We ran r2SCAN meta-GGA on monoclinic K2AcLaSe4 (space group P2/m) and found that its hole effective mass mh* harmonically averaged over directions is 0.669 m0.
When orthorhombic Mg2CdSe2Te (space group Cmc21) is calculated with r2SCAN meta-GGA, the hole effective mass mh* harmonically averaged over directions is 0.559 m0.
We ran r2SCAN meta-GGA on monoclinic Ba4NaCuO6 (space group C2/m) (remark: doubtful) and found that its hole effective mass mh* harmonically averaged over directions is 1.248 m0.
We ran SG4 on cubic Rb3SeO4H (space group P-43m) and found that its hole effective mass mh* harmonically averaged over directions is 0.990 m0, its Hill shear modulus is 11.85 GPa, its Young's modulus (Voigt–Reuss–Hill average) is 29.91 GPa, its C11 is 34.69 GPa and its C12 is 14.04 GPa.
We ran MS2 on tetragonal CdAl2O4 (space group P-42m) (remark: doubtful) and found that its hole effective mass mh* harmonically averaged over directions is 4.365 m0.
We ran SCAN+rVV10 on trigonal ZrHf2S2Se4 (space group P3m1) and found that its hole effective mass mh* harmonically averaged over directions is 0.280 m0.
When rhombohedral CdB2SiO6 (space group R-3) is calculated with r2SCAN meta-GGA, the hole effective mass mh* harmonically averaged over directions is 1.675 m0.
When monoclinic NaSr2AcTe4 (space group P2/m) is calculated with GGA-PBEsol, the hole effective mass mh* harmonically averaged over directions is 0.468 m0, the Hill shear modulus is 19.48 GPa, the Young's modulus (Voigt–Reuss–Hill average) is 49.17 GPa, the Poisson's ratio from the Hill-averaged bulk and shear moduli is 0.262, the aggregate compressional wave velocity VP is 3.339 km/s and the transverse elastic wave velocity in the polycrystal is 1.896 km/s.
We ran LMBJ on ZnCd3Te4 (space group R3m) and found that its hole effective mass mh* harmonically averaged over directions is 0.323 m0.
When CsRbAu2O4 (space group Amm2) is calculated with mTASK (remark: doubtful), the hole effective mass mh* harmonically averaged over directions is 2.208 m0.
When MgCdNb2S7 (space group C2) is calculated with optB86b-vdW (remark: doubtful), the hole effective mass mh* harmonically averaged over directions is 1.903 m0.
We ran SCAN+rVV10 on Rb2PdSeS (space group C2/m) (remark: doubtful) and found that its hole effective mass mh* harmonically averaged over directions is 1.627 m0.
When cubic K3TaTe4 (space group I-43m) is calculated with mBJ, the hole effective mass mh* harmonically averaged over directions is 0.892 m0.
When In3Ga3PAs5 (space group Pmm2) is calculated with r2SCAN meta-GGA, the hole effective mass mh* harmonically averaged over directions is 0.081 m0.
When rhombohedral Li4AgBr5 (space group R3m) is calculated with r2SCAN meta-GGA, the hole effective mass mh* harmonically averaged over directions is 1.358 m0.
When rhombohedral KN3 (space group R-3m) is calculated with r2SCAN meta-GGA, the hole effective mass mh* harmonically averaged over directions is 2.322 m0.
We ran EV93 on rhombohedral ordered K2S0.5Se0.5 (space group R-3m) (remark: doubtful) and found that its hole effective mass mh* harmonically averaged over directions is 3.552 m0.
When Cu2MgSiTe4 (space group I-42m) is calculated with r2SCAN meta-GGA, the hole effective mass mh* harmonically averaged over directions is 0.297 m0.
When CsGaGeSeS3 (space group P1) is calculated with DFT-LDA (remark: doubtful), the hole effective mass mh* harmonically averaged over directions is 1.438 m0.
We ran TASK on monoclinic K2LiF3 (space group C2/c) (remark: doubtful) and found that its hole effective mass mh* harmonically averaged over directions is 3.018 m0.
When Al4InNPAs3 (space group Cm) is calculated with r2SCAN meta-GGA, the hole effective mass mh* harmonically averaged over directions is 0.392 m0.
When tetragonal ordered Ge0.9Si0.1 (space group I-4) is calculated with DFT-LDA, the hole effective mass mh* harmonically averaged over directions is 0.074 m0, the Hill shear modulus is 56.38 GPa, the Young's modulus (Voigt–Reuss–Hill average) is 135.4 GPa, the C11 is 141.2 GPa, the C12 is 37.73 GPa and the C13 is 47.13 GPa.
We ran optB88-vdW on trigonal ordered Na0.5Li0.5NbS2 (space group P-3m1) and found that its hole effective mass mh* harmonically averaged over directions is 0.641 m0, its Hill shear modulus is 56.32 GPa, its Young's modulus (Voigt–Reuss–Hill average) is 138.2 GPa, its C11 is 177.8 GPa and its C12 is 53.01 GPa.
When rhombohedral Mg7Se6Te (space group R3m) is calculated with GGA-PBEsol, the hole effective mass mh* harmonically averaged over directions is 0.492 m0, the Hill shear modulus is 14.35 GPa, the Young's modulus (Voigt–Reuss–Hill average) is 38.95 GPa, the C11 is 69.46 GPa and the C12 is 35.47 GPa.
When tetragonal Na5AuO2Te (space group P4/mmm) is calculated with GGA-PBEsol, the hole effective mass mh* harmonically averaged over directions is 0.825 m0, the Hill shear modulus is 14.61 GPa, the Young's modulus (Voigt–Reuss–Hill average) is 38.32 GPa, the C11 is 60.24 GPa and the C12 is 11.91 GPa.
When rhombohedral BSiPN4 (space group R3) is calculated with r2SCAN+D4, the hole effective mass mh* harmonically averaged over directions is 1.156 m0.
When Cs2AgPBr6 (space group Fm-3m) is calculated with GGA-PBEsol (remark: doubtful: the gap is so narrow that the bands may be inverted), the hole effective mass mh* harmonically averaged over directions is 0.304 m0.
When orthorhombic Lu2SSe2 (space group Immm) is calculated with GGA-PBEsol, the hole effective mass mh* harmonically averaged over directions is 0.327 m0, the Hill shear modulus is 31.98 GPa, the Young's modulus (Voigt–Reuss–Hill average) is 79.11 GPa, the Poisson's ratio from the Hill-averaged bulk and shear moduli is 0.237 and the aggregate compressional wave velocity VP is 3.599 km/s.
We ran GGA-PBEsol on ScIn2N3 (space group Immm) and found that its hole effective mass mh* harmonically averaged over directions is 0.430 m0, its Hill shear modulus is 105.1 GPa, its Young's modulus (Voigt–Reuss–Hill average) is 265.8 GPa, its Poisson's ratio from the Hill-averaged bulk and shear moduli is 0.265 and its aggregate compressional wave velocity VP is 6.747 km/s.
When ScSb3SeTe5 (space group R3m) is calculated with rVV10 (remark: doubtful: the gap is so narrow that the bands may be inverted), the hole effective mass mh* harmonically averaged over directions is 0.210 m0.
We ran rev-vdW-DF2 on beta-SrCN2 and found that its hole effective mass mh* harmonically averaged over directions is 0.856 m0.
We ran vdW-DF-cx on triclinic LiAgSc2Se3Te (space group P1) (remark: doubtful) and found that its hole effective mass mh* harmonically averaged over directions is 1.969 m0.